Q: What does r²SCAN give for orthorhombic BaCu4As2 (space group Cmmm) (at p = 5 GPa)?
A: The largest Cu–ligand distance in the first coordination shell is 2.854 Å and the (V − V0)/V0 is -6.080 %.

Task: estimate the HSE result for orthorhombic Cu2CdSiSe4 (space group Pmn2_1).
Answer: largest Cu–ligand distance in the first coordination shell 2.471 Å

Task: estimate the r²SCAN result for orthorhombic TaRuNiCu (space group Pmmm) (-1.6% equibiaxial strain in (001)).
Answer: largest Cu–ligand distance in the first coordination shell 2.747 Å and lattice strain Δd/d0 of the (001) planes 1.533 %

Q: What does r²SCAN give for chalcostibite CuSbS2 (-1% equibiaxial strain in (001))?
A: The largest Cu–ligand distance in the first coordination shell is 2.299 Å and the lattice strain Δd/d0 of the (001) planes is 0.869 %.

Q: What does r²SCAN give for tetragonal BaLaCuO4 (space group I4mm) (remark: doubtful: two programs disagree under PBEsol)?
A: The largest Cu–ligand distance in the first coordination shell is 2.281 Å.

Task: estimate the r²SCAN result for epsilon1-Cu3Ge (-1% uniaxial strain parallel to [001]).
Answer: largest Cu–ligand distance in the first coordination shell 2.648 Å and average lateral strain 0.383 %

Q: What does r²SCAN give for ε-Cu3Sn (space group Pmmn) (+4.5% [010]/[100] shear strain) (remark: doubtful: two programs disagree under PBEsol)?
A: The largest Cu–ligand distance in the first coordination shell is 2.960 Å.

Task: estimate the r²SCAN result for orthorhombic BaCuAs2 (space group Cmcm) (-1.5% equibiaxial strain in (001)).
Answer: largest Cu–ligand distance in the first coordination shell 2.555 Å and lattice strain Δd/d0 of the (001) planes 1.101 %

Q: What does r²SCAN give for monoclinic CrCuTe4 (space group P2/m) (+1.5% equibiaxial strain in (100))?
A: The largest Cu–ligand distance in the first coordination shell is 2.582 Å and the lattice strain Δd/d0 of the (100) planes is -0.827 %.

Q: What does r²SCAN give for V6Pd2CuAu (space group Amm2) (-3% uniaxial strain along [001])?
A: The largest Cu–ligand distance in the first coordination shell is 3.086 Å and the average lateral strain is 1.267 %.

Task: estimate the r2SCAN+D3(BJ) result for monoclinic CuF3 (space group C2/m).
Answer: largest Cu–ligand distance in the first coordination shell 1.897 Å

Task: estimate the r²SCAN result for orthorhombic Cu2GeSTe2 (space group Imm2) (+1.5% uniaxial strain parallel to [001]).
Answer: largest Cu–ligand distance in the first coordination shell 2.266 Å and average lateral strain -0.534 %

Q: What does r²SCAN give for Li5AgCu4 (space group Cmmm) (-2.25% uniaxial strain along [100])?
A: The largest Cu–ligand distance in the first coordination shell is 2.653 Å and the average lateral strain is 0.630 %.

Task: estimate the r²SCAN result for orthorhombic Cu2CdSiS4 (space group Pmn2_1) (-1.5% uniaxial strain parallel to [010]).
Answer: largest Cu–ligand distance in the first coordination shell 2.315 Å and average lateral strain 0.454 %

Task: estimate the GGA-PBEsol result for CuSn4 (space group Ccce) (+1% uniaxial strain along [010]).
Answer: largest Cu–ligand distance in the first coordination shell 2.770 Å and average lateral strain -0.174 %

Q: What does r²SCAN give for orthorhombic CuSi2P3 (space group Imm2) (at p = 6 GPa)?
A: The largest Cu–ligand distance in the first coordination shell is 2.220 Å and the (V − V0)/V0 is -4.952 %.

Q: What does r²SCAN give for Sr2CuO3 (space group Immm) (+2% biaxial strain in the (010) plane)?
A: The largest Cu–ligand distance in the first coordination shell is 1.974 Å and the lattice strain Δd/d0 of the (010) planes is -1.247 %.

Task: estimate the r²SCAN result for orthorhombic Au3Cu5 (space group Cmmm) (+2.4% equibiaxial strain in (001)).
Answer: largest Cu–ligand distance in the first coordination shell 2.852 Å and lattice strain Δd/d0 of the (001) planes -3.614 %

Q: What does rVV10 give for orthorhombic Cu2SiO3 (space group Cmc2_1) (+0.8% equibiaxial strain in (100))?
A: The largest Cu–ligand distance in the first coordination shell is 1.906 Å and the lattice strain Δd/d0 of the (100) planes is -1.130 %.

Q: What does HSE06+D3 give for orthorhombic CuC2N3 (space group Cmcm)?
A: The largest Cu–ligand distance in the first coordination shell is 1.809 Å.

Q: What does r²SCAN give for orthorhombic CuSi (space group Immm) (at p = 5 GPa)?
A: The largest Cu–ligand distance in the first coordination shell is 2.704 Å and the (V − V0)/V0 is -3.710 %.

Task: estimate the r²SCAN result for orthorhombic Cu2SiS3 (space group Cmc2_1).
Answer: largest Cu–ligand distance in the first coordination shell 2.307 Å

Task: estimate the HSE result for monoclinic GeCu2O4 (space group C2/c) (-1.2% uniaxial strain parallel to [100]).
Answer: largest Cu–ligand distance in the first coordination shell 1.933 Å and average lateral strain 0.851 %

Q: What does r²SCAN give for triclinic ordered Cu2ZnSiSe2.5S1.5 (space group P1)?
A: The largest Cu–ligand distance in the first coordination shell is 2.448 Å.